At the r2SCAN+rVV10 level, a free-standing HfO2 slab (parent phase: polar orthorhombic Pca21, orientation: (110), cation layers: 8) (c as the polar axis, uptake of 3 NH3 per surface in a 36 Å² cell) (remark: not checked against measurements; some molecules are loosely bound and turn easily; sensitive to the arrangement of H) shows an abs. face-to-face vacuum-level offset of 0.01 eV and an IE shift vs. bare film (from bulk E_v, avg. of both faces) of -0.81 eV.
At the r2SCAN on r2SCAN+rVV10 geometries level, an M-phase (P21/c) ZrO2 (011) film with 8 layers of metal ions and vacuum on both sides (with 3 adsorbed NH3 per face in a 38 Å² surface unit cell) (remark: not checked against measurements; sensitive to the arrangement of H) shows an abs. face-to-face vacuum-level offset of 0.00 eV.
At the HSE06 on r2SCAN+rVV10 geometries level, an M-phase (P21/c) Hf0.5Zr0.5O2 (110) film with 8 layers of metal ions and vacuum on both sides (alternating Hf and Zr planes, 1 O replaced by NH per 38 Å² cell on each surface) (remark: not checked against measurements; sensitive to the arrangement of H) shows an abs. face-to-face vacuum-level offset of 0.04 eV and an IE shift vs. bare film (from bulk E_v, avg. of both faces) of -0.28 eV.